Simulation summary

compound	case	functional	remark	log10 of an upper bound on the rate constant in s⁻¹ (300 °C, in 100 Pa of N2)
gas-phase reaction Al(CH3CH(CH2)CH3)2(CH3O) → Al(CH3CH(CH2)CH3)(CH3O) + CH3CH(CH2)CH3	-	a collision-limit estimate on CCSD(T)//PBE0-D3(BJ) with Lindemann falloff	not checked against measurements	-9.3
gas-phase reaction SiBr2I2 → SiBr2I + I	-	a collision-limit estimate on ωB97M(2)//PBE0-D3(BJ) with Lindemann falloff	not checked against measurements	-10.3
gas-phase reaction Co(iPr-amd)2 → Co(CH3CH(CH3)NC(CH3)NCHCH3)(iPr-amd) + CH3	iPr-amd: N,N'-diisopropylacetamidinate	a collision-limit estimate on ωB97M(2)//PBE0-D3(BJ) with Lindemann falloff	not checked against measurements; a ground state's spin is unsure	-8.8
gas-phase reaction SiF(CH3)3 → SiF(CH2)(CH3)2 + H	-	a collision-limit estimate on ωB97M-V//PBE0-D3(BJ) with Lindemann falloff	not checked against measurements	-21.2
gas-phase reaction Al(CH3CH(CH2)CH3)2(CH2CHCH2) → Al(CH3CH(CH2)CH3)(CH2CHCH2)(CH3CHCH2) + CH3	-	a collision-limit estimate on r2SCAN-D4//PBE0-D3(BJ) with Lindemann falloff	not checked against measurements	-7.2
gas-phase reaction WOCl3 → WCl3 + O	-	a collision-limit estimate on CCSD(T)//PBE0-D3(BJ) with Lindemann falloff	not checked against measurements	-44.8
the gas-phase reaction Rh(EtCp)(cod) → Rh(cyclo[C(CH2)CHCHCHCH])(cod) + CH3	cod: 1,5-cyclooctadiene	a collision-limit estimate on ωB97M-V//PBE0-D3(BJ) with Lindemann falloff	not checked against measurements	-11.3
gas-phase reaction Si(CH3)3(OH) → Si(CH2)(CH3)2(OH) + H	-	a collision-limit estimate on CCSD(T)//PBE0-D3(BJ) with Lindemann falloff	not checked against measurements	-21.2
gas-phase reaction Si(CH3)3(OC(CF3)(CHC(CF3)(O))) → Si(CH3)3(OC(CF3)(CHCO)) + CF3	-	a collision-limit estimate on ωB97M(2)//PBE0-D3(BJ) with Lindemann falloff	not checked against measurements	-11.1
gas-phase reaction HCOOH → HCO + OH	-	a collision-limit estimate on ωB97M(2)//PBE0-D3(BJ) with Lindemann falloff	not checked against measurements	-27.4
gas-phase reaction Al(CH3CH(CH2)CH3)2Br → Al(CH3CH(CH2)CH3)(CH3CHCH2)Br + CH3	-	a collision-limit estimate on ωB97M(2)//PBE0-D3(BJ) with Lindemann falloff	not checked against measurements	-11.1
gas-phase reaction NiF2 → NiF + F	-	a collision-limit estimate on ωB97M(2)//PBE0-D3(BJ) with Lindemann falloff	not checked against measurements; the program warned about an electronic state	-31.3
gas-phase reaction CH3C(O)NCH2 → CH3CO + CH2N	-	a collision-limit estimate on ωB97M-V//PBE0-D3(BJ) with Lindemann falloff	not checked against measurements	-9.2
gas-phase reaction Al(EtCp)Cl2 → Al(cyclo[C(CH2)CHCHCHCH])Cl2 + CH3	-	a collision-limit estimate on r2SCAN-D4//PBE0-D3(BJ) with Lindemann falloff	not checked against measurements	-7.8
gas-phase reaction Hdmap → CH3NCH2CH(CH3)OH + CH3	Hdmap: 1-dimethylamino-2-propanol	a collision-limit estimate on ωB97M(2)//PBE0-D3(BJ) with Lindemann falloff	not checked against measurements	-10.6
gas-phase reaction CH3 → CH2 + H	-	a collision-limit estimate on ωB97M(2)//PBE0-D3(BJ) with Lindemann falloff	not checked against measurements	-30.3
the gas-phase reaction Ru(cod)(CO)3 → Ru(CO)3 + cod	cod: 1,5-cyclooctadiene	a collision-limit estimate on PBE0-D3(BJ) with Lindemann falloff	not checked against measurements	-1.5
the gas-phase reaction Al(iPr-amd)(CH3)2 → Al(CH3CH(CH3)NC(CH3)NCHCH3)(CH3)2 + CH3	iPr-amd: N,N'-diisopropylacetamidinate	a collision-limit estimate on CCSD(T)//PBE0-D3(BJ) with Lindemann falloff	not checked against measurements	-10.0
the gas-phase reaction cyclo[CH(CH(CH3)2)CH2CH2CH(CH3)CH2CH2] → cyclo[CH(CH3)CH2CH2CHCH2CH2] + CH3CHCH3	-	a collision-limit estimate on CCSD(T)//PBE0-D3(BJ) with Lindemann falloff	not checked against measurements	-10.5
gas-phase reaction TiCpCl3 → TiCl3 + Cp	-	a collision-limit estimate on r2SCAN-D4//PBE0-D3(BJ) with Lindemann falloff	not checked against measurements	-9.1
gas-phase reaction Ir(MeCp)(chd) → Ir(MeCp) + chd	chd: 1,3-cyclohexadiene	a collision-limit estimate on PBE0-D3(BJ) with Lindemann falloff	not checked against measurements; the products need a change of spin	-21.2
the gas-phase reaction Zr(N(CH3)2)3Cp → Zr(N(CH3)2)2(CH3N)Cp + CH3	-	a collision-limit estimate on ωB97M(2)//PBE0-D3(BJ) with Lindemann falloff	not checked against measurements	-11.8
gas-phase reaction Al(CH3)ClI → Al(CH3)Cl + I	-	a collision-limit estimate on CCSD(T)//PBE0-D3(BJ) with Lindemann falloff	not checked against measurements	-15.7
the gas-phase reaction Ru(PF3)5 → Ru(PF3)4 + PF3	-	a collision-limit estimate on ωB97M-V//PBE0-D3(BJ) with Lindemann falloff	not checked against measurements	3.3